First-principles data

| crystal | system | functional | result |
|---|---|---|---|
| Br-terminated Ge(111) | reaction H2(g) + Br* → H* + HBr(g) (exchange with a surface group; the two bonds swap partners) at a surface Ge atom, 1.25 nm² supercell | r2SCAN+rVV10 | d(H–Ge) at the TS (bond formed) 1.76 angstrom; d(H–Br) at the TS (bond formed) 1.74 angstrom; transition-state interatomic distance of the H–H bond broken in the reaction 0.95 angstrom; TS bond length of the Ge–Br bond that is cleaved 2.86 angstrom; lower bound on the imaginary vibrational wavenumber of the transition state 923 cm⁻¹ |
| Ge-terminated Si(001)-(2×1), clean apart from the reaction site, with Ge as the top atomic layer | reaction BH* → B* + H* (decomposition of an adsorbed fragment; the group's H moves to a surface Ge atom that is two bonds from its site) bridging the two atoms of one dimer (Ge and Ge), 2.36 nm² supercell | r2SCAN+rVV10 | d(H–Ge) at the TS (bond formed) 1.67 angstrom; TS bond length of the B–H bond that is cleaved 1.82 angstrom; lower bound on the imaginary vibrational wavenumber of the transition state 835 cm⁻¹ |